According to r2SCAN meta-GGA, a Ga atom (bonded to 4 O; 3.05 Å from the defect) at an O vacancy (charge +2; the missing O was bonded to 3 Ga and 1 Zn; nearest metals Ga at 2.1 Å, Zn at 2.3 Å, Ga at 2.4 Å, Ga at 2.4 Å and Ga at 3.1 Å) in underdense amorphous InGaZnO4 of density 5.53 g/cm³ (remark: such values missed their lab check; a learned potential made the glass) has a ⁷¹Ga C_Q of 15.1 MHz and a ηQ of 0.53.